First-principles data

When wurtzite ZnO with Y on 12.5% of the cation sites and compensating vacancies on 6.25% of the cation sites (stress-free, one quasi-random Zn39Y6O48 cell) is calculated with LDA (remark: the same calculation in r2SCAN+rVV10 missed its lab check), the ε∞ (E ⊥ c) is 4.62 and the electronic dielectric constant along [0001] is 4.71.